{"compound": "VNCl4", "space_group": "P-1", "system": "Cl_N^0 defect, simulation box of 36 atoms", "method": "rVV10", "remark": "doubtful", "calculated widest gap near the Fermi level [eV]": 0.774}
{"compound": "HgCd2O3", "space_group": "R-3m", "method": "DFT-PBEsol", "remark": "without LO-TO splitting", "highest zone-center phonon [cm⁻¹]": 646}